Calculated properties

Ti2Fe2Ir2ZnSi (space group R-3m), element: Zn by r2SCAN, harmonic -> 1D u_rms(Zn) at 298 K (r2SCAN) 0.063 Å
TaZn₅ (space group Cmmm, orthorhombic), element: Zn by r2SCAN, harmonic -> 1D u_rms(Zn) at 298 K (r2SCAN) 0.09 Å
cation-ordered orthorhombic zinc titanium nitride, element: Zn by r2SCAN, harmonic -> 1D u_rms(Zn) at 298 K (r2SCAN) 0.082 Å